DFT results

[r2SCAN] Ba2KNb2O9Ru (P63/mmc): magnetic moment per atom = 0.0 μB per atom
[r2SCAN] TiOs3 (R-3m): magnetic moment per atom = 0.0 μB per atom
[r2SCAN+U] CaO6P2Ti (P21) (remark: the magnetic order is undecided): magnetic moment per atom = 0.1 μB per atom
[r2SCAN] NaAlTe2 (I-42d): magnetic moment per atom = 0.0 μB per atom